Task: estimate the r2SCAN+U result for the (010) facet of monoclinic FeAsO4 (space group P2_1/c, monoclinic).
Answer: surface energy 0.79 J/m²

Q: What does DFT (r2SCAN) give for NbCe6O12 (space group R-3, rhombohedral)?
A: The D_calc is 6.48 g cm⁻³, the formation energy with respect to competing phases is -15 meV/atom, the cohesive energy (E_coh) is 7.03 eV/atom and the electronic density of states at the Fermi level N(EF) is 0.92 per eV per atom.

Task: estimate the r2SCAN+DMFT at 600 K with a fixed double counting result for AlCoFe (space group P3m1, trigonal).
Answer: relative change in ρ at one-tenth of the assumed scattering rate 4 %, paramagnetic PF (DMFT, 600 K) 1.0 μW/(cm K²) and electronic thermal conductivity at 600 K from DMFT 5.74 W m-1 K-1

Task: estimate the hybrid DFT (HSE06) result for Cu2Al2TeS3 (space group C2).
Answer: net spin moment 0.00 μ_B/atom

Q: What does DFT (r2SCAN) give for Nb2TiUO10 (space group Fddd, orthorhombic)?
A: The bulk modulus is 112 GPa.

Q: What does r2SCAN, Reuss's bound at 300 K give for MAB phase AlMn2B2 (space group Cmmm, orthorhombic)?
A: The Reuss bulk modulus KR at 300 K (r2SCAN) is 121.7 GPa.

Task: estimate the r2SCAN+rVV10 result for CuNiS2 (space group P3m1).
Answer: shear modulus of elasticity 23 GPa and elastic modulus (E) 64 GPa

Q: What does r2SCAN+U give for Ti4Cu3O12 (space group Immm, orthorhombic)?
A: The maximum local moment m_max is 0.69 μB.